Calculated properties

GeSb2Te4 (R3m), Cd substituting for Sb (site 1 of 2), 1 in 8; r²SCAN+rVV10 (remark: doubtful); energy of substitution: -0.56 eV
fluorite-type PtSn2, Al_Sn, substitution level 1/16; hybrid DFT (HSE06); energy of substitution: -0.74 eV
Pb5SnS3Se3 (Pmm2, orthorhombic), Cl_S (site 1 of 3), substitution level 1/12; DFT (r2SCAN) (remark: doubtful); energy of substitution: -0.45 eV
MgHgSi2As4 (I-4, tetragonal), Sn_As, substitution level 1/20; hybrid DFT (HSE06) (remark: doubtful: it includes the strain energy of another functional's geometry); energy of substitution: 1.87 eV